Calculated properties

ZnKP(112̄0) [P6₃/mmc, no. 194] (6.1 Å thick layer) was studied in HISS (remark: doubtful: it includes the strain energy of another functional's geometry), where its surface energy equals 0.62 J m⁻².
Within MACE-MPA-0 (machine-learned potential), Cu₇Ag(100) [I4/mmm, no. 139] (3.7 Å thick layer) is found to have a surface energy of 1.23 J m⁻².
cesium hexafluorotitanate(110) [Fm3̄m, no. 225] (9.5 Å thick layer) was studied in optB88-vdW (remark: doubtful: it includes the strain energy of another functional's geometry), where its surface energy equals 0.26 J m⁻².
Within PET-OMAD-S (machine-learned potential), ZnAu₄LaMg₂(112̄0) [R3̄m, no. 166] (9.0 Å thick layer) is found to have a surface energy of 0.88 J m⁻².
Within HSE12, the (0001) surface of Bi2S3 [R-3c] (6.2 Å film) (remark: doubtful: it includes the strain energy of another functional's geometry) is found to have a surface energy of 0.31 J m⁻².
GaSc(100) [Cmcm, no. 63] (4.0 Å thick layer) was studied in LDA (remark: doubtful: it includes the strain energy of another functional's geometry), where its surface energy equals 1.66 J m⁻².
Within PBEsol, InCuAg₂Se₄(100) [I4̄2m, no. 121] (3.6 Å thick layer) is found to have a surface energy of 0.24 J m⁻².
Ti₂HfO(100) [Cmmm, no. 65] (9.2 Å thick layer) was studied in SevenNet-l3i5 (machine-learned potential), where its surface energy equals 1.04 J m⁻².
Within SCAN+rVV10, PtTi(110) [P4/mmm, no. 123] (17.7 Å thick layer) (remark: doubtful: it includes the strain energy of another functional's geometry) is found to have a surface energy of 2.69 J m⁻².
Within r2SCAN, the (110) surface of TaVW4 [P4/mmm] (6.7 Å film) is found to have a surface energy of 3.41 J m⁻².
IrLiCs₂Br₆(112̄0) [P3̄m1, no. 164] (11.2 Å thick layer) was studied in PET-OMAD-S (machine-learned potential), where its surface energy equals 0.14 J m⁻².
The (100) surface of LaZnRhGe2 [I-4m2] (6.2 Å film) was studied in optB88-vdW (remark: doubtful: it includes the strain energy of another functional's geometry), where its surface energy equals 1.25 J m⁻².
Within r2SCAN, RhCs₄O₄(010) [C2/m, no. 12] (13.2 Å thick layer) is found to have a surface energy of 0.47 J m⁻².
Within PBEsol, Ni₃Ta₂(100) [P4/nmm, no. 129] (7.8 Å thick layer) is found to have a surface energy of 3.19 J m⁻².
Mn₄UP₂(001) [P4₂/mnm, no. 136] (5.4 Å thick layer) was studied in LDA (remark: doubtful), where its surface energy equals 3.19 J m⁻².
Within PET-MAD-S 1.6 (machine-learned potential), Al₂Ru₃B₂(100) [Cmmm, no. 65] (7.6 Å thick layer) is found to have a surface energy of 2.70 J m⁻².